First-principles data

Calculations on AlHI* → AlI* + H* on Al/Cu-terminated η2-CuAl(001) (axes b < c < a) with harmonic transition-state theory on optB88-vdW//rev-vdW-DF2 (remark: the same calculation in rev-vdW-DF2 missed its lab check on barriers) yield a log10 of the forward rate constant in s⁻¹ (200 °C) of 6.3, a log10 of the forward rate constant in s⁻¹ (300 °C) of 7.5, a log10 of the forward rate constant in s⁻¹ (400 °C) of 8.5 and a log10 of the backward rate constant in s⁻¹ (300 °C, per site at unit coverages) of 7.8.